{"compound": "Sr2Cu3AgTe4", "space_group": "C222, No. 21", "method": "HSE06 hybrid DFT", "remark": "doubtful: the cell and its end members may not have kept one structure", "formation energy referenced to the I4/mmm phases of SrAg2Te2 and SrCu2Te2 [meV/atom]": 14.53}